Simulation summary

Task: estimate the HSE06 result for Ir_{Al} in wurtzite aluminium nitride (charge 0, spin 1, about C3v symmetry, nucleus: Ir with 4 N at 2.06 to 2.07 Å, part of the defect and with the most spin) (remark: transition-metal guests' couplings missed their lab check; much of the isotropic part may be the PAW potential's error; the PAW potential made test molecules' isotropic parts too large; the orbital term is left out, and may be large; the isotropic part lacks core polarization; in a test radical the isotropic part was over 25% off the all-electron value).
Answer: principal ¹⁹³Ir hyperfine value (smallest in size) -40.5 MHz, principal ¹⁹³Ir hyperfine value (middle in size) -40.5 MHz and principal ¹⁹³Ir hyperfine value (largest in size) -104 MHz

Q: What does PBEsol give for the band of the scissor of NH2 bonded to Hf and Si (mixed with the scissor of NH2 bonded to Hf; scissor of NH2 bonded to Si; 2 modes per cell) at the reacting site after the step N-HfCl(NH2)2* + NH3 → N-Hf(NH2)3* + HCl (earlier: HfCl4 binds at N-H and loses Cl as HCl, then NH3 replaces the grafted group's Cl with NH2, releasing HCl (twice)) on β-Si3N4(0001) with 6.0 NH2 and 6.0 NH per nm² (1.5 nm² cell) (remark: not checked against measurements; the product may have lower forms; rough, from few k-points)?
A: The infrared intensity (per cell, summed over both in-plane directions) is 36 km/mol.

Task: estimate the rev-vdW-DF2 result for the Mo(110)/double-layer graphene coincidence interface containing C (1.12 nm² per solute atom, 16:22 coincidence of surface unit cells, 6.2° in-plane rotation, strain in graphene of -0.1% and -2.6%) (remark: the same calculation in r2SCAN missed its lab check; an idealized interface, with no sites tried inside the graphene).
Answer: Rice-Wang change in the work of separation per solute atom (negative if embrittling) (solute on the Mo fracture surface) 0.23 eV

Task: estimate the r2SCAN+rVV10 result for the initially bare anatase TiO2(001) surface at an adsorbed HBr coverage of 7.0 nm⁻² (in-plane supercell area: 1.28 nm2) (remark: a rebuilt layer, which a real surface needn't reach; the starting surface has a lower form).
Answer: mean Bader charge (added Br bonded to 1 H) -0.23 e and mean Br-H bond length (added Br bonded to 1 H) 1.452 Å

Task: estimate the DD-PBE0 on HSE06 geometries result for the Al_{Ga}-F_{i} associate in hexagonal gallium mononitride (charge 0, spin 1/2, about Cs symmetry, nucleus: Al with 1 F at 1.72 Å and 3 N at 1.87 to 1.88 Å, part of the defect, 3.11 Å from the atom with the most spin) (remark: this charge is never the stable one; the isotropic part lacks core polarization).
Answer: isotropic ²⁷Al hyperfine coupling a -2.66 MHz and axial ²⁷Al hyperfine coupling b (A∥ = a + 2b) 0.65 MHz

Q: What does HSE06 on r2SCAN geometries give for a Ga atom (bonded to 4 O; to 5 O without the defect; 2.10 Å from the defect) at an O vacancy (charge +2; the missing O was bonded to 3 Ga; nearest metals Ga at 1.6 Å, Ga at 2.0 Å, Ga at 2.1 Å, Ga at 3.6 Å and Ga at 3.6 Å) in amorphous form of Ga2O3 (remark: such values missed their lab check; a learned potential made the glass; includes a lasting rearrangement of the glass)?
A: The quadrupole coupling C_Q of ⁷¹Ga is 13.9 MHz.

Q: What does PBEsol ΔSCF on r2SCAN+rVV10 geometries give for an O atom (bonded to H and C, and to Zr of the surface; donating an H bond to O) of intact adsorbed EtCOOH on clean monoclinic ZrO2(-111) surface (areal coverage of 0.75 per square nanometer) (remark: not checked against measurements; at best metastable, as a reacted form is lower; a bond of the surface opens)?
A: The core-level O 1s binding-energy shift (relative to O bonded to H and C in gaseous EtCOOH) is -2.39 eV.

Task: estimate the r2SCAN result for Hf migration by the vacancy mechanism in TiSi2 [Cmcm] (on Ti's site, paired with a vacancy of Ti, axes a < c < b, rich limits set by the pure elements or spontaneous vacancies, ignoring other compounds) (remark: this method missed its lab check; diffusion in real samples may be far faster).
Answer: activation energy of diffusion with equilibrium vacancies (Ti-rich) 8.30 eV and activation energy of diffusion with equilibrium vacancies (Si-rich) 6.88 eV

Q: What does PW6B95-D3(BJ)//ωB97X-D3(BJ) give for the gas-phase insertion WH2Cp2 + GeH2 → WH(GeH3)Cp2 (remark: the same calculation in ωB97M-V missed its lab check on activation energies)?
A: The activation enthalpy at 298 K (from separated reactants, singlet path) is -47.8 kJ/mol.

Q: What does RPBE give for zinc monosulfide (ZnS) [P63mc] (WZ, [2-1-10] tension, other σij = 0) (remark: the same calculation in r2SCAN missed its lab check)?
A: The ideal tensile strength (first peak of the true stress) is 9.19 GPa.

Q: What does r2SCAN give for a freestanding nanowire (growth direction [0001], diameter 0.98 nm) of Al-Ir compound Al3Ir [P63/mmc] (38-atom Al28Ir10 repeat unit, axial transport at 300 K) (remark: not checked against measurements; partly reconstructed from the ideal cut; magnetic here, unlike the bulk, perhaps spuriously; another spin state competes)?
A: The ballistic conductance is 5.00 G₀, the ballistic conductance per cross-sectional area is 0.517 ×10¹⁵ S/m², the ratio to the bulk's ballistic conductance per area is 1.55, the ratio to the bulk's conductivity (at the same constant relaxation time) is 1.21 and the share of the ballistic conductance in the majority spin channel is 51 %.

Task: estimate the PBEsol result for perovskite BaTiO3 with 2 Er for Ti and 1 O vacancy in 8 formula units (lowest arrangement found, stress-free, space group P1, pseudocubic axes a ≤ b ≤ c, single domain at 0 K and fixed strain) (remark: the same calculation in r2SCAN+rVV10 missed its lab check).
Answer: permittivity between fields of ±1 MV/cm (along c) 29.7, polarization induced by 1 MV/cm (along c, in the stiffer sense) 2.47 μC/cm², energy density stored at 1 MV/cm (along c, in the stiffer sense) 1.22 J/cm³, polarization induced by 1 MV/cm (along c, in the softer sense) 2.61 μC/cm² and energy density stored at 1 MV/cm (along c, in the softer sense) 1.31 J/cm³